{"formula": "GeP₃", "sg": "R-3m", "case": "neutral point defect Vac_Ge, 32-site supercell", "xc": "GGA-PBE", "mean density of states in a window of roughly ±0.4 eV centred on E_F [states/eV per atom]": 0.209}
{"formula": "Zr₄CN₃(010)", "sg": "C2/m", "case": "8.0 Å thick", "xc": "r²SCAN", "work function φ [eV]": 3.68}
{"formula": "YPtCu₄", "sg": "F-43m", "xc": "LDA", "length of lattice vector a [Å]": 6.886}
{"formula": "Ge2BiSbTe5", "sg": "Cm", "case": "(010) surface, 12.3 Å film", "xc": "RPBE", "ionization potential [eV]": 4.58}
{"formula": "Al3As2Sb", "sg": "I-4m2", "case": "neutral Al-on-Sb antisite, 30-atom cell", "xc": "GGA-PBEsol", "total magnetic moment per cell [μB]": 1.999, "largest atomic spin magnetic moment [μB]": 0.141}
{"formula": "H4SnN2F2", "sg": "C2/m", "case": "sheet, 1 layer", "xc": "vdW-DF-C09", "remark": "doubtful", "hole conductivity effective mass (directional harmonic mean) [m_e]": 0.887}
{"formula": "ordered Ga₀.₄Al₀.₆P₀.₄As₀.₆(100)", "sg": "Imm2", "case": "6.0 Å thick", "xc": "GGA-PBE", "electron affinity χ [eV]": 4.94}
{"formula": "galena (PbS)", "sg": "Fm-3m", "case": "(110)-oriented surface, 16.7 Å thick", "xc": "GGA-PBE", "ionization potential [eV]": 4.31, "observed": "PbS (Fm-3m): ionisation energy 5 eV (photoemission threshold)"}
{"formula": "K₂NaScF₆", "sg": "P4/mmm", "xc": "mBJ", "theoretical band gap E_g [eV]": 5.99}
{"formula": "ordered Cd₀.₅Hg₀.₅Se(11-20)", "sg": "P3m1", "case": "8.8 Å thick", "xc": "GGA-PBE", "ionization potential [eV]": 5.66}
{"formula": "Al4As3Sb", "sg": "R3m", "xc": "r²SCAN", "theoretical widest gap in the density of states around E_F [eV]": 1.026, "theoretical occupied-unoccupied gap [eV]": 1.026}
{"formula": "Pb3S2Se", "sg": "Immm", "case": "(010) surface, 12.0 Å film", "xc": "PET-MAD-S 1.6 (machine-learned potential)", "surface energy [J/m²]": 0.16}
{"formula": "ZnWO4", "sg": "P2/c", "case": "(001) surface, 4.9 Å film", "xc": "HSE06@PBE", "ionization potential [eV]": 9.11}
{"formula": "NbAs(100)", "sg": "I4₁md", "case": "8.6 Å thick", "xc": "rev-vdW-DF2", "remark": "doubtful: it includes the strain energy of another functional's geometry", "surface energy [J/m²]": 2.49}
{"formula": "BaCo₂As₂(101)", "sg": "I4/mmm", "case": "11.0 Å thick", "xc": "GGA-PBEsol", "remark": "doubtful", "largest atomic spin magnetic moment [μB]": 0.028}
{"formula": "Zr₂PdNiSn₂", "sg": "R3m", "case": "neutral point defect Sn_Ni, 24-site supercell", "xc": "GGA-PBEsol", "mean outward NN displacement Δr around the defect [Å]": 0.206, "maximum change in position of a host atom [Å]": 0.245}